Computed values

Formula	Space group	Theory	Average nearest-neighbor distance at the 6-coordinate Lu site [Å]
CaLiLuS3	C2/m	r2SCAN	2.667